Calculated properties

Task: estimate the r²SCAN+D4 result for AlOCl (aluminum oxychloride) (space group Pmmn) (orbitals: Al Cl O).
Answer: theoretical isolated monolayer bandgap 6.89 eV

Task: estimate the r²SCAN result for La2AsTe (space group P63/mmc).
Answer: density ρ 6.18 g/cm³, energy relative to competing phases -41 meV per atom, cohesive energy (E_coh) 5.13 eV/atom and D(E_F) 0.54 per eV per atom